First-principles data

Formula  System  Method  net magnetization [μ_B/atom]
CoNi2  (001)-oriented slab, film thickness ~12 Å, {111}-oriented with respect to the parent cubic axes, Fe in place of the outermost Ni  PBEsol  1.4